Formula; Symmetry; System; Functional; Remark; Result
Al7Cu2Y2La; No. 166; -; r2SCAN meta-GGA; -; "plasma energy 3.8 eV; root mean square Fermi speed 0.48 ×10⁶ m/s; states of both spins at Fermi level 0.45 per eV per atom; electron phonon coupling lambda 0.29; transport electron phonon coupling 0.30; phonon energy below which half of the transport coupling lies 19 meV"
Ba(ClO3)2·H2O; C2/c; electrons; r²SCAN + spin-orbit coupling; -; "Seebeck coefficient at 600 K (doping 1e+18 per cm³) -771 μV/K; Seebeck coefficient at 600 K (doping 1e+19 per cm³) -572 μV/K; Seebeck coefficient at 600 K (doping 1e+20 per cm³) -374 μV/K; Seebeck coefficient at 600 K (doping 1e+21 per cm³) -178 μV/K"
Ge2ON2; No. 44; 600 K; r2SCAN meta-GGA; -; "frequency below which heat is carried in 100 nm grains (50%) 124 cm-1; frequency below which heat is carried in 100 nm grains (90%) 268 cm-1"
Sc2Cu2Ba3O5S2; No. 139; p-type transport; r²SCAN + spin-orbit coupling; -; "Seebeck coefficient at 300 K (doping 1e+18 per cm³) 611 μV/K; Seebeck coefficient at 300 K (doping 1e+19 per cm³) 413 μV/K; Seebeck coefficient at 300 K (doping 1e+20 per cm³) 219 μV/K; Seebeck coefficient at 300 K (doping 1e+21 per cm³) 49 μV/K"
YSi3N5; P212121; -; r2SCAN meta-GGA; -; "elastic constant (C11) 346 GPa; elastic constant (C12) 103 GPa; elastic constant (C13) 93.2 GPa; elastic constant (C22) 348 GPa; elastic constant (C23) 107 GPa; elastic constant (C33) 248 GPa"
YLaBa3S6; No. 167; 600 K; r²SCAN+rVV10; -; "lattice thermal conductivity within one 100 nm grain (a) 0.68 W/(m K); lattice thermal conductivity within one 100 nm grain (b) 0.68 W/(m K); lattice thermal conductivity within one 100 nm grain (c) 1.1 W/(m K)"
BaLa2In2O7; P42/mnm; at 300 K; r2SCAN meta-GGA; -; "cubic forces at classical thermal displacements percent of harmonic 17; four phonon percent of heat carrying phonons scattering 8; tunnelling percent of conductivity 29"
PtCaO3; No. 63; p-type transport; r²SCAN + spin-orbit coupling; -; "Seebeck coefficient at 600 K (doping 1e+18 per cm³) 826 μV/K; Seebeck coefficient at 600 K (doping 1e+19 per cm³) 628 μV/K; Seebeck coefficient at 600 K (doping 1e+20 per cm³) 429 μV/K; Seebeck coefficient at 600 K (doping 1e+21 per cm³) 230 μV/K"
ZnCa2O3; No. 36; -; r2SCAN meta-GGA; -; "powder d 1.72 pm/V; largest d with pump and harmonic polarised alike 3.92 pm/V; Miller ratio 0.123 pm/V"
FeMnNiO4; No. 74; -; r²SCAN+U; has imaginary modes; most imaginary phonon frequency -226 cm-1
Be2MgP2; No. 164; -; r2SCAN meta-GGA; without LO-TO splitting; highest zone-center phonon 529 cm⁻¹
potassium hexachloromanganate(IV); No. 225; -; r²SCAN+U; -; "mean on site force constant (K) 15 N/m; mean on site force constant (Mn) 261 N/m; mean on site force constant (Cl) 71 N/m"
AuSiP; No. 160; -; r2SCAN meta-GGA; -; "mean phonon frequency (Au) 68 cm-1; mean phonon frequency (Si) 361 cm-1; mean phonon frequency (P) 346 cm-1"
CdBaS2; No. 62; -; r²SCAN and r²SCAN+rVV10; -; "electronic permittivity 5.54; ionic permittivity 24.6; refractive index 2.35; birefringence 0.015; reflectance below the gap 0.163; electronic polarisability 15.1 Å³ per formula unit"
RbPt2S3; R-3m; -; r2SCAN meta-GGA; -; static dielectric constant 10.1
potassium carbodiimide; No. 12; -; r2SCAN meta-GGA; -; "mean phonon frequency (K) 127 cm-1; mean phonon frequency (C) 844 cm-1; mean phonon frequency (N) 498 cm-1"